Computed values

[r2SCAN+rVV10] Cr(110) bonded to ZrO2(100) (polar orthorhombic hafnia structure): film–substrate separation = 1.53 Å
[r2SCAN+rVV10 with HSE06 band edges] monolayer phosphorene/Tl(0001) interface (remark: this method failed a lab check: a barrier's change between two contacts, against spectra): n-SBH = 0.290 eV, p-SBH = 1.23 eV
[r2SCAN+rVV10] KCl(110)/InGaSb2(112) [zincblende (110)], fit 3: work of separation per unit area = 0.462 J/m^2, minimum distance across the interface d_min = 2.61 Å, interface dipole barrier = -1.69 eV
[r2SCAN+rVV10] Pd(001) on NbN(001) (rock salt structure): interface separation energy = 2.94 J/m^2, work of adhesion (capped at twice the metal surface energy) = 2.94 J/m^2, angle of contact = 66.3 °, film–substrate separation = 1.99 Å
[r2SCAN+rVV10] Fm-3m MgO(100) on I-42d CdSnAs2(100): work of separation per unit area = 0.233 J/m^2, minimum distance across the interface d_min = 2.93 Å, interface dipole barrier = -0.148 eV
[r2SCAN+rVV10] I41/a CaWO4(001) on I-42d CuBS2(101): work of separation per unit area = 0.571 J/m^2, minimum distance across the interface d_min = 1.97 Å, interface dipole barrier = -0.428 eV
[r2SCAN+rVV10] Mo(110)/HfGe2(010): work of separation per unit area = 4.33 J/m^2, minimum distance across the interface d_min = 2.57 Å, Φ(Mo) − Φ(HfGe2) = 0.825 eV
[r2SCAN with HSE06 band edges] La gate on a-SiO2 (remark: a learned potential made the glass; doubtful): p-SBH = 6.01 eV
[r2SCAN+rVV10 with HSE06 band edges] Mg3Sb2(10-11) with a hexagonal BN(0001) overlayer: barrier height for holes going from BN to Mg3Sb2 = -3.63 eV, barrier height for electrons going from Mg3Sb2 to BN = 1.37 eV
[r2SCAN+rVV10 with HSE06 band edges] ZnSnAs2(110) with a PbS(110) overlayer, fit 2: barrier height for holes going from PbS to ZnSnAs2 = -0.172 eV, barrier height for electrons going from ZnSnAs2 to PbS = -0.372 eV
[a dielectric-dependent hybrid + SOC] NaSbO3/PbHf0.25Ti0.75O3 on CaZr0.5Ge0.5O3(001) (remark: this method failed a lab check: barrier for electrons): barrier height for electrons going from NaSbO3 to PbHf0.25Ti0.75O3 = 0.975 eV
[r2SCAN+rVV10 with HSE06 band edges] GeS(001) with a BaO(100) overlayer: barrier height for holes going from BaO to GeS = 0.499 eV, barrier height for electrons going from GeS to BaO = 2.04 eV